First-principles data

- monoclinic PtZnS2 in P2/m, #10: r²SCAN+rVV10 calculated smallest valence-to-conduction band separation at the same k-point 0.87 eV
- NpZrO4 in I41/amd: DFT-HSE06 calculated smallest valence-to-conduction band separation at the same k-point 3.24 eV, calculated density 9.03 g/cm³, energy above the lowest-energy combination of other phases 70 meV per atom
- orthorhombic LaSbO3 in Pnma, #62: DFT-HSE06 calculated smallest valence-to-conduction band separation at the same k-point 2.04 eV, calculated density 6.15 g/cm³, energy above the lowest-energy combination of other phases 186 meV per atom
- trigonal InPtS4 in P-3m1, #164: r²SCAN+rVV10 calculated smallest valence-to-conduction band separation at the same k-point 0.98 eV